According to DD-PBE0 on HSE06 geometries, Cl on C's site next to P on C's site in 4H-SiC in P63mc (4H polytype, charge -1, spin 1/2, on the hexagonal site of C and the quasi-cubic site of C, about C1 symmetry, nucleus: Cl with 2 Si at 2.13 to 2.38 Å, part of the defect, 2.38 Å from the atom with the most spin) (remark: probably depends on the cell's size; the isotropic part lacks core polarization) has a Fermi contact term for ³⁵Cl of 32.3 MHz and a ³⁵Cl dipolar hyperfine constant T (A∥ = a_iso + 2T) of 2.69 MHz.
At the HSE06 level, substitutional N on the O site neighboring substitutional Cl on the O site in monoclinic Ga2O3 (charge +1, spin 1/2, on the O site with 3 Ga at a mean 1.91 Å and the O site with 3 Ga at a mean 1.87 Å, about C1 symmetry, nucleus: Cl with 3 Ga at 2.28 to 2.41 Å, part of the defect, 3.15 Å from the atom with the most spin) (remark: the isotropic part lacks core polarization; in a test radical the isotropic part was over 25% off the all-electron value) shows a Fermi contact term for ³⁵Cl of -0.03 MHz and a ³⁵Cl dipolar hyperfine constant T (A∥ = a_iso + 2T) of 1.35 MHz.
At the HSE06 level, substitutional Ge on the Al site neighboring substitutional Cl on the O site in corundum (Al2O3) (charge -1, spin 1/2, about C1 symmetry, nucleus: Cl with 3 Al at 2.12 to 2.22 Å and 1 Ge at 2.65 Å, part of the defect, 2.65 Å from the atom with the most spin) (remark: the isotropic part lacks core polarization; in a test radical the isotropic part was over 25% off the all-electron value) shows a Fermi contact term for ³⁵Cl of 36.2 MHz and a ³⁵Cl dipolar hyperfine constant T (A∥ = a_iso + 2T) of 4.37 MHz.